Computed values

formula, case, method, remark, quadrupole coupling C_Q of ¹⁷O [MHz], field-gradient asymmetry η
low-density a-InGaZnO4 (ρ = 5.24 g/cm³), "O atom (neighbours Ga at 1.80 Å (which has 3 O), Zn at 1.94 Å (4 O), Zn at 1.95 Å (4 O); 2.91 Å from the defect) at an O vacancy holding one H (charge +1; as H on metal; the missing O was bonded to 2 Ga and 1 Zn; nearest metals Ga at 1.7 Å, Ga at 1.8 Å, Zn at 3.4 Å, Ga at 3.9 Å and In at 3.9 Å)", LAK on r2SCAN geometries, such values missed their lab check; a learned potential made the glass, -4.66, 0.74